With WC, we obtain for YGa3Al2N6 (C222) (remark: doubtful) a hole mass (harmonic mean over directions) of 2.206 m_e.
Calculations on VSnSe3Te (Pm) with rev-vdW-DF2 yield a net magnetic moment of 0.08 μB per atom.
Calculations on C₈H₆I₄ (P1̄, #2) (P = 4.5 GPa) with DD-r2SCANH yield a calculated smallest direct gap of 3.708 eV.
Calculations on Sn₂Pb₄Se₅Te (P3m1, #156) (P = 4 GPa) with optB88-vdW yield a volume of 28.7 Å³ per atom.
With r2SCAN+rVV10, we obtain for yttrium oxychloride (R3̄m, #166) a mean electron effective mass of 1.26 electron masses.
With PBEsol, we obtain for LaLiS₂ (R3̄m, #166) a mean electron effective mass of 0.51 electron masses.
With vdW-DF2, we obtain for GeSbTe₃ (R3m, #160) (under biaxial strain of +1.5% in the (0001) plane) a density of states within about 0.2 eV of the Fermi level of 0.603 states/eV per atom.
Calculations on MoCoAs₂ (P6₃/mmc, #194) with MACE-MPA-0 (machine-learned potential) (remark: without LO-TO splitting) yield a highest zone-center phonon frequency of 239 cm⁻¹.